r²SCAN gives the point defect Fe_{i} in rock-salt magnesia (remark: a lower state may be missing) a local moment on the Fe atom (charge +1, in its PAW sphere) of 2.68 μB and a local moment on the Fe atom (charge 0, in its PAW sphere) of 1.91 μB.